Calculated properties

| crystal | system | functional | remark | result |
|---|---|---|---|---|
| AlN(0001), with three F for every four top Al atoms | surface Al atom (bonded to 3 N and F; 1.8 Å below the adsorbate-free surface's top heavy atom) beside intact adsorbed WF6, coverage 1.00 per nm² | r2SCAN+rVV10 | the slab has an unscreened polarization field; a bond of the surface opens | shortest bond length Al-N 1.86 Å; longest bond length Al-N 1.91 Å; bond length Al-F 1.93 Å |
| hydroxylated α-cristobalite SiO₂(101) (single silanols, 4.9 OH/nm²) | Al atom (bonded to 3 N, and to O of the surface) of intact adsorbed Al(NEt2)3, surface coverage 0.61 nm⁻² | r2SCAN+rVV10 | at best metastable, as a reacted form is lower | shortest bond length Al-N 1.82 Å; longest bond length Al-N 1.86 Å; bond length Al-O (to the surface) 1.97 Å; height above the adsorbate-free surface's top heavy atom 1.8 Å |